DFT results

We ran r2SCAN+rVV10 on Zr₂At₃Cl₃ [Amm2] and found that its average Bader volume per Zr atom is 14.6 Å^3, its average Bader volume per At atom is 51.3 Å^3 and its average Bader volume per Cl atom is 32.7 Å^3.
When ScIrSb [Pnma] is calculated with DFT (r2SCAN), the average Bader volume per Sc atom is 11.4 Å^3, the average Bader volume per Ir atom is 25.6 Å^3 and the average Bader volume per Sb atom is 21.1 Å^3.